Simulation summary

With r2SCAN, we obtain for CdTe(001) covered by Tb an interfacial energy σ of -1.71 J m⁻².
With r2SCAN, we obtain for AlGaN$_{2}$(000-1) covered by Ni$_{3}$Ge an interfacial energy σ of 2.13 J m⁻².
With r2SCAN, we obtain for Si(001) covered by Ni$_{5}$Ga$_{3}$ an interfacial energy σ of 0.05 J m⁻².
Calculations on diamond(110) covered by YIn with r2SCAN yield an interfacial energy σ of 3.31 J m⁻².